First-principles data

We ran SevenNet-0 (machine-learned potential) on rhombohedral Sn2GaAgO6 [R3, No. 146] and found that its elastic constant C44 is 32.70 GPa, its Poisson's ratio (Hill average) is 0.349, its longitudinal speed of sound in a polycrystal is 5.401 km/s, its transverse speed of sound in a polycrystal is 2.601 km/s and its elastic Debye temperature is 377.0 K.